Calculated properties

With HSE06, we obtain for LaKSiS4 (P21, no. 4) a net magnetic moment μ of 0.00 μB per atom.
Calculations on Ca2BaO3 (P-3m1, no. 164) with r2SCAN, quasi-harmonic to first order yield an average linear CTE at 300 K (r2SCAN) of 14.1 10⁻⁶/K, an average linear thermal expansion coefficient from 300 to 1000 K calculated with r2SCAN of 15.2 10⁻⁶/K, a mode-averaged Grüneisen parameter at 300 K calculated with the r²SCAN functional of 1.77 and a constant-volume thermal pressure coefficient at 300 K from the r2SCAN functional of 4.01 MPa/K.
With r2SCAN, we obtain for In4Ir4Ba3 (I-43m, no. 217) a theoretical density of 9.56 g/cc, an energy above the convex hull of competing phases of 39 meV/atom, an atomisation energy per atom of 4.44 eV per atom and an electronic density of states at the Fermi level N(EF) of 0.90 per eV per atom.
Calculations on HfMgCl6 (P-31c, no. 163) with r2SCAN+rVV10 yield a modulus of rigidity of 10 GPa and an elastic modulus (E) of 26 GPa.
Calculations on C in an interstitial position in Hf5O2N5 (C2/m, no. 12) with r2SCAN yield an E_bind (single C interstitial) of -2.86 eV, a partial atomic volume of a single added C atom of 4.9 Å³ and a Δμ_tot of the cell upon incorporation of a single C atom of 0.00 Bohr magnetons.
With r2SCAN, we obtain for ZrCuKS3 (Cmcm, no. 63) a K0 of 44 GPa.
Calculations on WAlB (Cmcm) with r2SCAN yield a mean atomic volume of 11.5 Å3/atom.
Calculations on Mo2Ca3O7 (Cmc21, no. 36) with HSE06 yield a computed direct gap Eg^dir of 1.69 eV, a theoretical density of 4.67 g/cc and an energy above the convex hull of competing phases of 34 meV/atom.
With HSEsol, we obtain for In8As8SeS31 (P1) a formation energy of -0.28 eV per atom.
Calculations on the (210) SnCu2Lu2 surface (P4/mbm, no. 127) with r2SCAN yield a surface formation energy of 1.38 J m⁻².
Calculations on B in an interstitial position in luzonite-type In0.75Ga0.25As (P-43m, no. 215) with r2SCAN+rVV10 yield a partial atomic volume of a single added B atom of 23.1 Å³ and a Δμ_tot of the cell upon incorporation of a single B atom of 0.84 Bohr magnetons.
Calculations on CrNb2Ti8Sb5 (I422, no. 97) with PBEsol yield a K0 of 138 GPa.
With r2SCAN, we obtain for Nd2TeS2 (P-3m1, no. 164) a modulus of rigidity of 24 GPa and an elastic modulus (E) of 65 GPa.
Calculations on LiGeF5 (C2/c, no. 15) with r2SCAN yield a computed energy gap of 6.45 eV.
Calculations on Al2Zn5S8 (I-4m2, no. 119) with r2SCAN yield a K0 of 66 GPa.
Calculations on Rh2AgZn3 (Cmmm) with r2SCAN+rVV10 yield a K0 of 171 GPa.
With r2SCAN, we obtain for the (10-11) Ti11B24As surface (R-3m, no. 166) an electron work function of 4.38 eV.
With r2SCAN+rVV10, we obtain for the (511) AgSe2 surface (Pa-3, no. 205) (remark: perhaps lowered by a distortion) a surface formation energy of 0.55 J m⁻².
Calculations on ZnAg2SiSe4 (I-4, no. 82) with HSE06+D3 yield a mean atomic volume of 23.2 Å3/atom.
Calculations on Ga3Ru4Mn (Im-3m, no. 229) with r2SCAN yield a mean atomic volume of 13.4 Å3/atom.
Calculations on Ni5P4O16 (P-1, no. 2) with r2SCAN yield a theoretical density of 3.97 g/cc, an energy above the convex hull of competing phases of 45 meV/atom and an atomisation energy per atom of 5.11 eV per atom.
With r2SCAN, we obtain for the (10-14) Sc4SeS2 surface (R-3m, no. 166) a surface formation energy of 0.95 J m⁻².
With r2SCAN+rVV10, we obtain for a (0001)-oriented surface of geikielite (magnesium titanate) a surface formation energy of 1.42 J m⁻².
With r2SCAN+rVV10, we obtain for the (041) surface of ThGe2 (Cmmm) an electron work function of 3.69 eV.
Calculations on TiGeTe4 (Cmc21, no. 36) with r2SCAN+rVV10 yield an E_exf per unit area of 22.98 meV/Å^2.
With HSE06, we obtain for Sn2Cd2As3P (C2, no. 5) a computed direct gap Eg^dir of 0.51 eV and a computed fundamental gap including spin–orbit effects of 0.44 eV.
With r2SCAN, we obtain for W2CuAl5 (P-4m2) a theoretical density of 8.19 g/cc, an energy above the convex hull of competing phases of 3 meV/atom, an atomisation energy per atom of 4.93 eV per atom and an electronic density of states at the Fermi level N(EF) of 0.08 per eV per atom.
Calculations on Zr3VFe8 (R3m) with r2SCAN yield a net magnetic moment μ of 1.10 μB per atom.
Calculations on the (10-10) 2H delafossite silver aluminate surface with the study of adsorption in HSE06+D4 (starting from r2SCAN's structures) yield a H* adsorption energy ΔE_ads (hybrid DFT, HSE06+D4) of 0.547 eV.
With r2SCAN, we obtain for the (110) tungsten digermanide surface (I4/mmm, no. 139) (slab: large) a CO adsorption energy (r2SCAN) of -2.261 eV.
With HSE06, we obtain for LaRbSe2 (R-3m, no. 166) a computed direct gap Eg^dir of 3.39 eV.
Calculations on Bi12Ru4Ca (Im-3, no. 204) with r2SCAN yield a formation energy of -0.03 eV per atom.